Hf3As4 (space group I-43d, #220) was studied in r2SCAN+rVV10, where its total magnetic moment per atom equals 0.00 μB per atom.

Within HSE06+D3, Sn2Sb2Te5 (space group P-3m1, #164) is found to have a total magnetic moment per atom of 0.00 μB per atom.

Within r2SCAN, CrNi2S4 (space group Imma, #74) is found to have a total magnetic moment per atom of 0.30 μB per atom.

Within HSE06, kyawthuite (BiSbO4) is found to have a total magnetic moment per atom of 0.00 μB per atom.

Pb7Cu8CoHo8 (space group Fmm2, #42) was studied in PBEsol (remark: 4f moments left out), where its total magnetic moment per atom equals 0.00 μB per atom.

Within r2SCAN+rVV10, Y2RaO2 (space group I4/mmm, #139) is found to have a total magnetic moment per atom of 0.00 μB per atom.

Within r2SCAN, ordered Mg0.8Cd0.2Te (space group P3m1, #156) is found to have a total magnetic moment per atom of 0.00 μB per atom.

Within r2SCAN+rVV10, BaCuScTe3 (space group Cmcm) is found to have a total magnetic moment per atom of 0.00 μB per atom.

Gd3Y13O24 (space group P1) was studied in r2SCAN (remark: the magnetic order is undecided), where its total magnetic moment per atom equals 0.17 μB per atom.

AuZnRbS2 (space group Cmme, #67) was studied in r2SCAN+rVV10, where its total magnetic moment per atom equals 0.00 μB per atom.

Within r2SCAN+rVV10, PrNbO4 (space group C2/c) (remark: 4f moments left out) is found to have a total magnetic moment per atom of 0.00 μB per atom.

Ir2La3 (space group R-3, #148) was studied in r2SCAN, where its total magnetic moment per atom equals 0.00 μB per atom.